Formula & Symmetry & Theory & Remark & Result \\
\hline
Ba2AgTe4 & P-4m2 & r²SCAN+rVV10 & - & avg. Bader vol. (Ag) 22.3 Å3; avg. Bader vol. (Ba) 27.3 Å3; avg. Bader vol. (Te) 40.3 Å3 \\
In8 Mg2 Zn1 & P4/mmm, no. 123 & r²SCAN & - & Drude plasma energy ħΩ_p 7.52 eV; rms electron group velocity at E_F 11.6 ×10⁵ m/s; ρλ 10.6 ×10⁻¹⁶ Ω m²; minimum plasma frequency 7.15 eV; maximum Drude plasma frequency 7.70 eV; best-axis ρλ 10.1 ×10⁻¹⁶ Ω m² \\
Mn1 Pt4 Zn3 & I4/mmm, no. 139 & r²SCAN+SOC & - & MAE/V 2.07 MJ/m³; MCA energy 1.5 meV per magnetic atom \\
Co1 Mn2 O24 P6 V3 & P1, no. 1 & r²SCAN+U & - & bulk modulus B 134 GPa \\
In3 Y8 Zn1 & P63mc, no. 186 & r²SCAN & metallic, and in good metals electrons carry most of the heat & B/G 2.08; longitudinal wave speed c_L 4.05 km/s; shear sound velocity 2.19 km/s; Debye sound velocity v_D 2.45 km/s; θ_Debye 240 K; κ_min 0.51 W/(m·K) \\
As4 Be1 Sn2 Zn1 & I-42m, no. 121 & r²SCAN & - & B/G 1.62; longitudinal wave speed c_L 4.74 km/s; shear sound velocity 2.76 km/s; Debye sound velocity v_D 3.06 km/s; θ_Debye 317 K; κ_min 0.69 W/(m·K) \\
As1 Ga1 S1 Si1 & P3m1, no. 156 & HSE06 & - & calculated min. direct gap 2.13 eV; calculated SOC-corrected band gap 1.77 eV \\
Ag3 Pt2 Sc4 & P-3m1, no. 164 & r²SCAN & - & Drude plasma energy ħΩ_p 3.31 eV; rms electron group velocity at E_F 3.52 ×10⁵ m/s; ρλ 17.7 ×10⁻¹⁶ Ω m²; minimum plasma frequency 2.50 eV; maximum Drude plasma frequency 3.65 eV; best-axis ρλ 14.7 ×10⁻¹⁶ Ω m² \\